Calculated properties

[HSE06 hybrid DFT] gallium(III) arsenide, fluorine atom occupying an arsenic lattice site (FAs), charge +1, spin 1/2, about Cs symmetry, nucleus: As with 4 Ga at 2.45 to 2.48 Å, 2.48 Å from the atom with the most spin (remark: this charge is never the stable one; the isotropic part lacks core polarization; in a test radical the isotropic part was over 25% off the all-electron value): arsenic-75 hyperfine tensor eigenvalue with the smallest absolute value = 49.7 MHz, principal HFCC A(⁷⁵As), intermediate in magnitude = 53.7 MHz, principal HFCC A(⁷⁵As), greatest in magnitude = 85.2 MHz